- monoclinic HfO2 in P21/c, interstitial Co, net spin 2 μB at charge +1 and 1 μB at charge 0, in a metastable form at charge +1: DD-r2SCAN (remark: such barriers missed their lab check, and real ones can be far lower) classical capture barrier from the configuration-coordinate curves (electron capture at charge +1) 0.00 eV, Marcus capture barrier (electron capture at charge +1) 0.00 eV
- indium gallium zinc oxide in P2/m, No. 10, Sn–vacancy defect pair (Sn_In–Vac_O), cation-ordered, In site with 6 O neighbours (mean 2.19 Å) and O site with 3 In + 1 Zn neighbours (mean 2.12 Å), moment 1 μB in charge state +2 and 0 μB in charge state +1: r²SCAN (remark: one charge is never the lowest (negative U); the pair isn't bound at some charges; from an extrapolated curve; such barriers missed their lab check, and real ones can be far lower) classical capture barrier from the configuration-coordinate curves (hole capture at charge +1) 0.00 eV
- β-trisilicon tetranitride, N-site Se, at the N site with 3 Si neighbors (average distance 1.74 Å), spin moment 0 μB in the -1 charge state and 1 μB in the -2 charge state, with the -1 charge state in a metastable structure: r²SCAN (remark: it has rearranged away from the named sites; one charge is never the lowest (negative U); from an extrapolated curve; such barriers missed their lab check, and real ones can be far lower) classical capture barrier from the configuration-coordinate curves (electron capture at charge -1) 0.02 eV
- hexagonal lanthanum(III) oxide in P-3m1, No. 164, La-site Al, μ_tot(q = +1) = 1 μB, μ_tot(q = 0) = 0 μB: r²SCAN (remark: the host also self-traps holes; from an extrapolated curve; such barriers missed their lab check, and real ones can be far lower) classical capture barrier from the configuration-coordinate curves (hole capture at charge 0) 0.15 eV, Marcus capture barrier (hole capture at charge 0) 0.16 eV
- elemental silicon, substitutional Mg impurity, μ_tot(q = -1) = 1 μB, μ_tot(q = -2) = 0 μB: HSE06 (remark: such barriers missed their lab check, and real ones can be far lower) classical capture barrier from the configuration-coordinate curves (electron capture at charge -1) 0.06 eV, Marcus capture barrier (electron capture at charge -1) 0.06 eV, Marcus capture barrier (hole capture at charge -2) 0.63 eV
- diamond (carbon), substitutional Os impurity, μ_tot(q = +1) = 1 μB, μ_tot(q = 0) = 0 μB: r²SCAN (remark: one charge would lose its carrier to a band; such barriers missed their lab check, and real ones can be far lower) classical capture barrier from the configuration-coordinate curves (hole capture at charge 0) 0.02 eV, Marcus capture barrier (hole capture at charge 0) 0.02 eV
- sapphire (aluminium oxide), Au at an interstitial site, total magnetic moment 0 μB for q = +1 and 1 μB for q = 0, metastable configuration at q = 0: HSE06 (remark: one charge is never the lowest (negative U); it has rearranged away from the named sites; from an extrapolated curve; such barriers missed their lab check, and real ones can be far lower) classical capture barrier from the configuration-coordinate curves (electron capture at charge +1) 0.08 eV, Marcus capture barrier (electron capture at charge +1) 0.11 eV
- beta-gallia in C2/m, No. 12, O-site N, at the O site with 3 Ga neighbors (average distance 1.87 Å), spin moment 1 μB in the 0 charge state and 0 μB in the -1 charge state, with the -1 charge state in a metastable structure: DD-r2SCAN (remark: the host also self-traps holes; such barriers missed their lab check, and real ones can be far lower) classical capture barrier from the configuration-coordinate curves (hole capture at charge -1) 1.84 eV, Marcus capture barrier (hole capture at charge -1) 1.56 eV
- monoclinic zirconium oxide, Zr-site Re, μ_tot(q = -2) = 1 μB, μ_tot(q = -3) = 0 μB: HSE06 (remark: one charge is never the lowest (negative U); the spin is unsure; one vibration describes it poorly; such barriers missed their lab check, and real ones can be far lower) classical capture barrier from the configuration-coordinate curves (electron capture at charge -2) 0.25 eV, Marcus capture barrier (electron capture at charge -2) 0.08 eV
- 4H-SiC in P63mc, B on C's site, on the quasi-cubic site of C, net spin 1 μB at charge 0 and 0 μB at charge -1: r²SCAN (remark: such barriers missed their lab check, and real ones can be far lower) classical capture barrier from the configuration-coordinate curves (electron capture at charge 0) 2.04 eV, Marcus capture barrier (hole capture at charge -1) 0.01 eV
- germanium, substitutional Cu impurity, μ_tot(q = -1) = 2 μB, μ_tot(q = -2) = 1 μB: HISS (remark: the spin is unsure; from an extrapolated curve; such barriers missed their lab check, and real ones can be far lower) classical capture barrier from the configuration-coordinate curves (electron capture at charge -1) 0.60 eV
- cubic indium sesquioxide, O self-interstitial, total magnetic moment 0 μB for q = +2 and 1 μB for q = +1, metastable configuration at q = +2: HSE06 (remark: one vibration describes it poorly; such barriers missed their lab check, and real ones can be far lower) classical capture barrier from the configuration-coordinate curves (electron capture at charge +2) 0.43 eV
- low quartz (silicon(IV) oxide), Cu at an interstitial site, μ_tot(q = +1) = 0 μB, μ_tot(q = 0) = 1 μB: HISS (remark: one charge is never the lowest (negative U); one vibration describes it poorly; from an extrapolated curve; such barriers missed their lab check, and real ones can be far lower) classical capture barrier from the configuration-coordinate curves (electron capture at charge +1) 0.01 eV, Marcus capture barrier (electron capture at charge +1) 0.09 eV
- gallium mononitride, Cd–vacancy defect pair (Cd_Ga–Vac_N), μ_tot(q = +2) = 0 μB, μ_tot(q = +1) = 1 μB: r²SCAN (remark: one charge is never the lowest (negative U); such barriers missed their lab check, and real ones can be far lower) classical capture barrier from the configuration-coordinate curves (electron capture at charge +2) 0.59 eV, Marcus capture barrier (electron capture at charge +2) 0.80 eV, classical capture barrier from the configuration-coordinate curves (hole capture at charge +1) 0.16 eV, Marcus capture barrier (hole capture at charge +1) 0.16 eV
- aluminium nitride, N-site C, μ_tot(q = +4) = 1 μB, μ_tot(q = +3) = 0 μB: r²SCAN (remark: it has rearranged away from the named sites; one charge is never the lowest (negative U); the spin is unsure; a lower electronic state was found; an unsure charge correction; one charge would lose its carrier to a band; such barriers missed their lab check, and real ones can be far lower) classical capture barrier from the configuration-coordinate curves (hole capture at charge +3) 0.37 eV, Marcus capture barrier (hole capture at charge +3) 0.35 eV
- gallium monoarsenide, Ga vacancy defect, μ_tot(q = -2) = 1 μB, μ_tot(q = -3) = 0 μB: HSE06 (remark: such barriers missed their lab check, and real ones can be far lower) classical capture barrier from the configuration-coordinate curves (electron capture at charge -2) 0.10 eV